According to r²SCAN+D4, Li2HfCl6 (space group R-3) has a bulk modulus of 16 GPa.
According to GGA-PBEsol, NbMoAs2S4 (space group No. 14) has a net magnetic moment of 0.00 μB/atom.
According to r²SCAN, Cr7C5 (space group No. 12) has a density of 6.39 g/cm³, an energy above competing phases of 40 meV/atom, a cohesive energy of 5.17 eV/atom and a states at Fermi level of 0.40 per eV per atom.
According to r²SCAN, a dilute Cu solute in Sc3Zr5N8 (space group No. 166) has a heat of solution of Cu of 1.33 eV, a heat of solution of Cu at saturation of 1.33 eV, a change of volume by one atom of Cu of -1.5 Å³ and an excess of the heat at saturation over that from the element of 0.00 eV.
At the r²SCAN+rVV10 level, MgSnO2(OH)2 (space group No. 12) shows a bulk modulus of 101 GPa.
At the r²SCAN level, the (01-1) face of Mn4Rh6O19 (space group No. 2) shows a surface energy of 1.70 J/m2.
According to r²SCAN, the (010) face of Sn7Nb12O44 (space group No. 2) has a surface energy of 0.99 J/m2.
According to r²SCAN, Cs2Nb7O18 (space group No. 164) has a mean surface energy of the equilibrium shape of 0.75 J/m², a share of the equilibrium shape on its main form of face of 48 %, a flatness of the equilibrium shape of 1, an elongation of the equilibrium shape of 1.03, a sphericity of the equilibrium shape of 0.93 and a formation energy of a 5 nm particle of -2.781 eV per atom.